DFT results

Q: What does GGA-PBE give for a (10-10)-oriented aluminum nitride surface (t_film = 10.8 Å)?
A: The VBM depth below vacuum is 5.6 eV.
Experimentally, AlN (P63mc) has an ionisation energy of 9.5 eV (air-exposed epitaxial film, unchanged after sputter and anneal, synchrotron ARUPS).

Task: estimate the HSEsol result for Al2Ga3InN6 in Cm.
Answer: calculated band gap 2.8 eV